Calculations on a Sr antisite on the Ga site (SrGa) in Ga4Sr3O9 (P-1) (2i site at (0.25, 0.75, 0.44)) with r2SCAN with HSE06 band edges yield an emission width at 300 K (electron capture at charge 0) of 0.67 eV.

Calculations on the Sc vacancy (VSc) in Sc2ZnO4 spinel with r2SCAN with HSE06 band edges yield an emission width at 300 K (electron capture at charge -2) of 0.65 eV.

Calculations on substitutional Fe on the In site (FeIn) in tetragonal AIS with hybrid DFT (HSE06) yield an emission width at 300 K (hole capture at charge -1) of 0.28 eV.

With r2SCAN with HSE06 band edges, we obtain for the Rb self-interstitial (Rb_{i}) in ThRb2F6 (P-62m) (remark: further charges may be stable) an emission width at 300 K (hole capture at charge 0) of 0.72 eV.